{"compound": "SiF3–CH3 + HF (aqueous Si–C cleavage, low-k organosilicate cluster model)", "system": "1 further explicit water, etchant at 1 mol/L, associative path", "method": "LC-ωPBE-D3(BJ)/SMD//B3LYP-D4", "remark": "this method missed its lab check", "relative Gibbs energy of the pre-reactive complex (25 °C, separated reactants as zero) [kJ/mol]": 29.1, "ΔG_IM relative to the sum of the isolated reactants (adduct intermediate, T = 25 °C) [kJ/mol]": 52.5, "Gibbs energy of the second transition state relative to the separated reactants (Si-O forms, Si-C breaks and H transfer, 25 °C) [kJ/mol]": 145.8, "relative free energy of the product complex (PC) at 25 °C, with the sum of the isolated reactants set to zero [kJ/mol]": -48.9}
{"compound": "gas-phase reaction MoPhF5 → MoF5 + Ph", "method": "a collision-limit estimate on CCSD(T)//PBE0-D3(BJ)", "remark": "not checked against measurements", "upper limit of log10 k∞ (k∞ in s⁻¹) at 200 °C": 3.2, "upper limit of log10 k∞ (k∞ in s⁻¹) at 300 °C": 6.1, "upper limit of log10 k∞ (k∞ in s⁻¹) at 400 °C": 8.1}
{"compound": "NH3 adsorbed on the hydroxylated (10-10) surface of wurtzite ZnO carrying 3.0 terminal OH, 3.0 bridging OH and 3.0 H2O per nm²", "system": "not dissociated, surface concentration 0.75E14 cm-2", "method": "HSE06-D3//r2SCAN+rVV10", "remark": "not checked against measurements", "E_ads (negative for stable adsorption) [eV]": -0.56}
{"compound": "amorphous SiO2 with 4.1×10¹⁴ OH/cm²", "system": "reaction O-H* + Ru(dmbd)(CO)3 → O-Ru(CO)3(dmbd·H)* (Ru(dmbd)(CO)3 = tricarbonyl(2,3-dimethylbutadiene)ruthenium) at a full inhibitor layer of bis(dimethylamino)dimethylsilane (bound by SiMe2(NMe2)2 + H* → SiC4H12N* + C2H7N; 2.1 per nm²), less one molecule per cell,, supercell area of 1.45 nm²", "method": "r2SCAN+rVV10", "remark": "not checked against measurements; one patch of a glass that a learned potential made; the reference layer relaxed to a lower form; the slab has a lower form", "transition-state energy relative to the separated reactants [eV]": 1.43, "activation energy from the adsorbed state [eV]": 2.07, "reaction energy from the separated reactants to the adsorbed products [eV]": -0.28}
{"compound": "gallium monophosphide", "space_group": "F-43m", "system": "Sn substituting for P at the (111) coherent twin boundary, rotational twin, charge state -1", "method": "r2SCAN (VASP)", "remark": "not checked against measurements; uncertain by about 0.005 eV from the potential step across the fault", "dopant segregation energy at the site closest to the fault plane, taken from the side of the polar fault with the lower dopant energy, negative values meaning segregation is favored [eV]": -0.030}
{"compound": "second intermediate in the aqueous cleavage of the Si-Si bond of Si(OSiH3)2(SiH3)-SiH3 (a cluster model of silicon under its native oxide) by OH⁻", "system": "3 further explicit waters, etchant at 1 mol/L, associative path; at this point: with the bond broken and a new group on the center", "method": "ωB97M-V/SMD//B3LYP-D4", "q_IAO(central Si) [e]": 1.52, "leaving-silicon IAO charge [e]": -0.31}
{"compound": "an isolated pair of neutral He and Ti atoms", "system": "lowest electronic state found, spin-unrestricted", "method": "scalar-relativistic CCSD(T)", "remark": "unlike r2SCAN's", "excess of α over β electrons at an interatomic distance of 0.25 Å": 2, "excess of α over β electrons at an interatomic distance of 0.3 Å": 2, "excess of α over β electrons at an interatomic distance of 0.35 Å": 2, "excess of α over β electrons at an interatomic distance of 1.1 Å": 2, "excess of α over β electrons at an interatomic distance of 1.2 Å": 2, "excess of α over β electrons at an interatomic distance of 1.3 Å": 2}
{"compound": "uncovered TiN(100) vs. amorphous Si3N4 functionalized with NH2 at 4.3/nm² and NH at 4.3/nm²", "system": "initial uptake of bis(cyclopentadienyl)ruthenium after the inhibitor aniline (100 Pa; a layer with a one-molecule gap in each cell wherever it stays), under 10 Pa of precursor", "method": "transition-state theory on r2SCAN+rVV10 (no better than guessing on published processes)", "remark": "this method missed its lab check on sticking probabilities; first steps on ideal surfaces, not a film's selectivity; one patch of a glass that a learned potential made; the limits are for a further step that takes 1 s or no time; the slab has a lower form; this approach missed its lab check on selectivity; uptake on TiN(100) is rough", "lower-bound log₁₀ uptake-rate ratio, TiN(100)/Si3N4, at 150 °C": 23.3, "upper end of the estimated range of log10 of the TiN(100)-to-Si3N4 uptake rate ratio at 150 °C": 25.2}